tetragonal CSi3 (space group P-4m2, tetragonal), +4.5% shear strain between [100] and [001] / PBE / total DOS at the Fermi energy: 0.120 states/eV per atom / strain energy per atom: 10.50 meV atom⁻¹ / τ_shear: 5.023 GPa
orthorhombic GeO6PbSiSr (space group Pmmm, orthorhombic), -1.5% biaxial strain in the (001) plane / PET-OMAD-S (machine-learned potential) / cell volume per atom: 10.3 Å3/atom
monoclinic tungsten molybdenum silicide (WMoSi4) (space group P2, monoclinic), +0.8% biaxial strain in the (010) plane / PBEsol / strain energy per atom: 2.638 meV atom⁻¹ / half-trace of the in-plane stress tensor (compression negative): 4.045 GPa
monoclinic indium gallium aluminum oxide (InGa2AlO6) (space group Cm, monoclinic), at 3 GPa / PBE / cell volume per atom: 11.3 Å3/atom